DFT results

With HSE06 with r2SCAN's spin-orbit shift, we obtain for CdBr2 on ZrSeS a calculated lower sheet's gap of 1.38 eV and a calculated upper sheet's gap of 4.38 eV.

Calculations on a PtSeTe/MoxW1−xS2 (x = 0.5) heterobilayer with HSE06 with r2SCAN's spin-orbit shift yield a calculated lower sheet's gap of 2.05 eV and a calculated upper sheet's gap of 1.13 eV.

With HSE06 with r2SCAN's spin-orbit shift, we obtain for a MoTeSe/WSSe heterobilayer a calculated lower sheet's gap of 1.90 eV and a calculated upper sheet's gap of 1.59 eV.

With HSE06 with r2SCAN's spin-orbit shift, we obtain for phosphorene on GaTe a calculated lower sheet's gap of 2.11 eV and a calculated upper sheet's gap of 1.55 eV.

Calculations on PtS2 on HfSeS with HSE06 with r2SCAN's spin-orbit shift yield a calculated lower sheet's gap of 1.41 eV and a calculated upper sheet's gap of 2.62 eV.

Calculations on a BiClTe/InSe heterobilayer with HSE06 with r2SCAN's spin-orbit shift yield a calculated lower sheet's gap of 2.39 eV and a calculated upper sheet's gap of 1.54 eV.

With HSE06 with r2SCAN's spin-orbit shift, we obtain for a HfNI/WS2 heterobilayer a calculated lower sheet's gap of 2.04 eV and a calculated upper sheet's gap of 1.37 eV.

With HSE06 with r2SCAN's spin-orbit shift, we obtain for a GaSe/PdS2 heterobilayer a calculated lower sheet's gap of 2.21 eV and a calculated upper sheet's gap of 2.98 eV.

With HSE06 with r2SCAN's spin-orbit shift, we obtain for PbFI on GaSe a calculated lower sheet's gap of 2.98 eV and a calculated upper sheet's gap of 2.77 eV.

With HSE06 with r2SCAN's spin-orbit shift, we obtain for YOBr on WSi2N4 a calculated lower sheet's gap of 2.73 eV and a calculated upper sheet's gap of 5.89 eV.

With HSE06 with r2SCAN's spin-orbit shift, we obtain for a MoSe2/GaGeTe heterobilayer a calculated lower sheet's gap of 1.58 eV and a calculated upper sheet's gap of 1.79 eV.

With HSE06 with r2SCAN's spin-orbit shift, we obtain for Mo0.5W0.5S2 on ZrS2 a calculated lower sheet's gap of 1.98 eV and a calculated upper sheet's gap of 2.05 eV.

Calculations on a CF/SnSe2 heterobilayer with HSE06 with r2SCAN's spin-orbit shift yield a calculated lower sheet's gap of 1.45 eV and a calculated upper sheet's gap of 4.91 eV.

Calculations on a WTeS/HfSe2 heterobilayer with HSE06 with r2SCAN's spin-orbit shift yield a calculated lower sheet's gap of 1.13 eV and a calculated upper sheet's gap of 1.65 eV.

Calculations on a Bi2Te2Se/GeI2 heterobilayer with HSE06 with r2SCAN's spin-orbit shift yield a calculated lower sheet's gap of 2.66 eV.

Calculations on MoS2 on MoSTe with HSE06 with r2SCAN's spin-orbit shift yield a calculated lower sheet's gap of 1.49 eV and a calculated upper sheet's gap of 2.07 eV.